First-principles data

Ni2Al3 (space group P-3m1, trigonal), aluminum-site zirconium, most stable of the symmetry-inequivalent sites, chemical-potential limits from the pure elements or the onset of spontaneous vacancies, other compounds neglected by r2SCAN (remark: not checked against measurements) => defect formation energy of dissolved Zr, Ni-rich chemical potentials, bulk Zr reference 0.14 eV, defect formation energy of dissolved Zr, Al-rich chemical potentials, bulk Zr reference 1.21 eV
platinum dialuminide (PtAl2) (space group Fm-3m, cubic), platinum-site gold, chemical-potential range limited by precipitation of the pure elements or by vacancies forming spontaneously, without other compounds as competing phases by optB86b-vdW on r²SCAN geometries (remark: not checked against measurements) => defect formation energy of dissolved Au, Pt-rich chemical potentials, bulk Au reference 1.25 eV, defect formation energy of dissolved Au, Al-rich chemical potentials, bulk Au reference -1.40 eV
NiSi2 (space group Fm-3m), Sb on Si's site by r2SCAN (remark: not checked against measurements) => solution energy of Sb relative to bulk Sb and bulk Si 2.13 eV
molybdenum phosphide (MoP) (space group P-6m2, hexagonal), phosphorus-site osmium by r2SCAN (remark: not checked against measurements) => solution energy of Os relative to bulk Os and bulk P 5.04 eV
Ta4N5 (space group I4/m), In on N's site, the lowest of the inequivalent sites, rich limits set by the pure elements or spontaneous vacancies, ignoring other compounds by r2SCAN (remark: not checked against measurements) => defect formation energy of dissolved In, Ta-rich chemical potentials, bulk In reference 3.94 eV, defect formation energy of dissolved In, N-rich chemical potentials, bulk In reference 5.51 eV
Mo3Al (space group Pm-3n, cubic), aluminum-site tantalum by PBEsol on r²SCAN geometries (remark: not checked against measurements) => solution energy of Ta relative to bulk Ta and bulk Al 1.38 eV
RhSi (space group Pnma), Ta on Si's site by optB86b-vdW on r²SCAN geometries (remark: not checked against measurements) => solution energy of Ta relative to bulk Ta and bulk Si 2.07 eV
dinickel silicide (Ni2Si) (space group Pnma, orthorhombic), silicon-site aluminum by PBEsol on r²SCAN geometries (remark: not checked against measurements) => solution energy of Al relative to bulk Al and bulk Si 0.16 eV
iridium monosilicide (IrSi) (space group Pnma, orthorhombic), indium interstitial by PBEsol on r²SCAN geometries (remark: not checked against measurements; it pushes an atom of Ir off its site) => solution energy of In relative to bulk In 3.04 eV
rhodium aluminide (RhAl) (space group Pm-3m, cubic), aluminum-site lithium by PBEsol on r²SCAN geometries (remark: not checked against measurements; may not be converged with the cell's size) => solution energy of Li relative to bulk Li and bulk Al 0.54 eV
titanium disilicide (TiSi2) (space group Cmcm, orthorhombic), titanium-site beryllium, chemical-potential range limited by precipitation of the pure elements or by vacancies forming spontaneously, without other compounds as competing phases by r2SCAN (remark: not checked against measurements) => defect formation energy of dissolved Be, Ti-rich chemical potentials, bulk Be reference 3.79 eV, defect formation energy of dissolved Be, Si-rich chemical potentials, bulk Be reference 2.38 eV
interstitial Pd in a-SiN:H with 20 at.% H, -1 charge state, Fermi level at the middle of the gap, averaged over supercells using the most stable site in each by PBEsol on r²SCAN geometries (remark: not checked against measurements; the glass is a bond-switching model; the guest binds to a flaw of the glass in some cells) => solution energy referenced to bulk Pd 1.90 eV, incorporation energy relative to an isolated Pd atom -2.54 eV